Calculated properties

Formula & Case & Functional & Remark & Highest occupied electronic level measured from that of the polar Pca2_1 film, with energies lined up at the anions [eV] & CBM relative to the polar Pca21 film's CBM, anion-aligned [eV] \\
\hline
Hf₀.₅Zr₀.₅O₂:Ge (6.25 cat%) in the monoclinic P21/c phase & coherent with the (001) plane of the polar phase at +1% biaxial strain, in its own most stable orientation, one SQS supercell (Hf₁₅Zr₁₅Ge₂O₆₄) & HSE06 on r²SCAN+rVV10 geometries & not checked against measurements & 0.06 & -0.18 \\
polar orthorhombic (Pca21) ZrO2 with Gd on 6.25% of the cation sites and compensating vacancies on 1.56% of the O sites & clamped to the polar phase's (001) plane at +3% biaxial strain, in its own lowest orientation, one quasi-random Zr30Gd2O63 cell & HSE06 on r²SCAN+rVV10 geometries & not checked against measurements; 4f levels left out & -0.02 & 0.03 \\